SCAN predicts that tetragonal Rb4Li4Te3Se (space group I4mm, #107) (remark: doubtful: it includes the strain energy of another functional's geometry) has a mixing enthalpy with respect to P4/nmm RbLiTe and P4/nmm RbLiSe of 9.099 meV atom⁻¹. WC gives Rb4Li4TeSe3 (space group I4mm) (remark: doubtful: it includes the strain energy of another functional's geometry) a mixing enthalpy with respect to P4/nmm RbLiTe and P4/nmm RbLiSe of 9.517 meV atom⁻¹.